DFT results

[r2SCAN+rVV10] RbCuSbCl5 (space group C2/c): antimony 5p occupation number per atom = 2.0, chlorine 3p occupation number per atom = 5.5, centre of gravity of the occupied Cl 3p states with respect to the top of the valence band = -3.80 eV
[r²SCAN] Nb4Co5As5 (space group I-4): niobium 4d occupation number per atom = 4.3, centre of gravity of the occupied Nb 4d states with respect to the top of the valence band = -2.64 eV, cobalt 3d occupation number per atom = 8.0, centre of gravity of the occupied Co 3d states with respect to the top of the valence band = -1.72 eV, arsenic 4s occupation number per atom = 1.5, centre of gravity of the occupied As 4s states with respect to the top of the valence band = -11.56 eV
[r²SCAN] NiPd2Zn (space group I4/mmm): nickel 3d occupation number per atom = 8.8, Ni 3d-band center vs. EF (occupied states) = -1.82 eV, palladium 4d occupation number per atom = 9.5, Pd 4d-band center vs. EF (occupied states) = -3.12 eV, zinc 3d occupation number per atom = 10, Zn 3d-band center vs. EF (occupied states) = -7.19 eV
[r²SCAN] La3BO3N2 (space group Pnma): lanthanum 5d occupation number per atom = 1.2, centre of gravity of the occupied La 5d states with respect to the top of the valence band = -2.75 eV, lanthanum 4f occupation number per atom = 0.2, centre of gravity of the occupied La 4f states with respect to the top of the valence band = -1.90 eV, boron 2p occupation number per atom = 1.1, centre of gravity of the occupied B 2p states with respect to the top of the valence band = -4.05 eV
[r2SCAN+rVV10] CsRbPdH2 (space group R3m): hydrogen 1s occupation number per atom = 1.4, centre of gravity of the occupied H 1s states with respect to the top of the valence band = -2.44 eV
[r²SCAN] zinc blende beryllium oxide: oxygen 2p occupation number per atom = 5.0, centre of gravity of the occupied O 2p states with respect to the top of the valence band = -2.53 eV
[r²SCAN] Ca2MnPt2 (space group Immm): manganese 3d occupation number per atom = 5.5, Mn 3d-band center vs. EF (occupied states) = -3.55 eV, platinum 5d occupation number per atom = 9.3, Pt 5d-band center vs. EF (occupied states) = -3.36 eV
[r2SCAN+U] FeIn2AlO6 (space group R3): iron 3d occupation number per atom = 5.6, centre of gravity of the occupied Fe 3d states with respect to the top of the valence band = -5.59 eV, indium 5s occupation number per atom = 0.5, centre of gravity of the occupied In 5s states with respect to the top of the valence band = -4.85 eV, indium 5p occupation number per atom = 0.7, centre of gravity of the occupied In 5p states with respect to the top of the valence band = -3.24 eV
[r2SCAN+rVV10] AsPSe4 (space group C2/c): arsenic 4s occupation number per atom = 1.9, centre of gravity of the occupied As 4s states with respect to the top of the valence band = -10.46 eV, arsenic 4p occupation number per atom = 2.7, phosphorus 3p occupation number per atom = 3.0, selenium 4p occupation number per atom = 4.3, centre of gravity of the occupied Se 4p states with respect to the top of the valence band = -2.75 eV
[r²SCAN] La2SiO4(CN2) (space group P21/c): carbon 2p occupation number per atom = 1.9, centre of gravity of the occupied C 2p states with respect to the top of the valence band = -4.41 eV, oxygen 2p occupation number per atom = 4.9, centre of gravity of the occupied O 2p states with respect to the top of the valence band = -2.95 eV, nitrogen 2p occupation number per atom = 3.8, centre of gravity of the occupied N 2p states with respect to the top of the valence band = -2.66 eV
[r²SCAN] K3Dy2TmO6 (space group C2/m): oxygen 2p occupation number per atom = 5.0, centre of gravity of the occupied O 2p states with respect to the top of the valence band = -1.10 eV
[r2SCAN+U] Ti17O24N6 (space group C2): titanium 3d occupation number per atom = 2.0, centre of gravity of the occupied Ti 3d states with respect to the top of the valence band = -5.35 eV, oxygen 2p occupation number per atom = 4.9, centre of gravity of the occupied O 2p states with respect to the top of the valence band = -5.27 eV, nitrogen 2p occupation number per atom = 4.2, centre of gravity of the occupied N 2p states with respect to the top of the valence band = -3.92 eV
[r2SCAN+rVV10] C7H7ClCuN (space group P21/c): carbon 2p occupation number per atom = 2.8, centre of gravity of the occupied C 2p states with respect to the top of the valence band = -5.36 eV, chlorine 3p occupation number per atom = 5.7, centre of gravity of the occupied Cl 3p states with respect to the top of the valence band = -2.36 eV
[r²SCAN] Hf6ZnBi2 (space group P-62m): bismuth 6p occupation number per atom = 3.6, Bi 6p-band center vs. EF (occupied states) = -3.85 eV
[r²SCAN] Y2CuAl3 (space group P63/mmc): yttrium 4d occupation number per atom = 2.2, Y 4d-band center vs. EF (occupied states) = -1.94 eV, copper 3d occupation number per atom = 9.7, Cu 3d-band center vs. EF (occupied states) = -3.30 eV, aluminum 3p occupation number per atom = 2.4, Al 3p-band center vs. EF (occupied states) = -2.91 eV
[r2SCAN+U] Bi2ZnCoO6 (space group R3): bismuth 6s occupation number per atom = 1.7, centre of gravity of the occupied Bi 6s states with respect to the top of the valence band = -8.61 eV, bismuth 6p occupation number per atom = 1.3, centre of gravity of the occupied Bi 6p states with respect to the top of the valence band = -4.05 eV, zinc 3d occupation number per atom = 9.9, centre of gravity of the occupied Zn 3d states with respect to the top of the valence band = -5.15 eV